Calculations on the second intermediate in the aqueous cleavage of the Si-N bond of Si(NH2)3-N(SiH3)2 (a cluster model of silicon nitride) by HF2⁻ with NH4⁺ (3 further explicit waters, etchant at 1 mol/L, its parts already together, associative path; at this point: adduct) with B3LYP-D4/C-PCM yield an angle between the newly formed bond and the leaving-group bond of 111 deg.
With B3LYP-D4/C-PCM, we obtain for the intermediate in the aqueous cleavage of the Ga-O bond of Ga(OH)2(H2O)-OSn(OH)3 (a cluster model of an oxide of In, Ga, Zn or Sn, such as IGZO or ITO) by HF with H3O⁺ (3 further explicit waters, etchant at 1 mol/L, its parts already together, a path on which the metal first binds the new group; at this point: with the bond whole and a new group other than water on the metal) an angle between the newly formed bond and the leaving-group bond of 173 deg.